Calculated properties

compound & system & functional & remark & result \\
\hline
C/NiAl(100) (CsCl type, Al termination, 1 adatom/cell) & slab supercell with a 131 Å² surface area per side & r2SCAN & - & average Al–C bond length between deposited atoms and the substrate 2.01 angstrom; average Ni–C bond length between deposited atoms and the substrate 2.21 angstrom \\
RhAl(110) surface, CsCl prototype, beneath a thin SiC film quenched from the melt & 44 atoms/nm² layer, averaged over 2 samples, 100 Å² surface cell & r2SCAN & a learned potential made the layer & average Al–C bond length between deposited atoms and the substrate 2.12 angstrom; average Al–Si bond length between deposited atoms and the substrate 2.65 angstrom; average Rh–C bond length between deposited atoms and the substrate 2.33 angstrom; average Rh–Si bond length between deposited atoms and the substrate 2.46 angstrom \\
D513 Ni2Al3(11-20) with one adsorbed C atom per cell & slab supercell with a 135 Å² surface area per side & r2SCAN & - & average Al–C bond length between deposited atoms and the substrate 2.08 angstrom; average Ni–C bond length between deposited atoms and the substrate 1.89 angstrom \\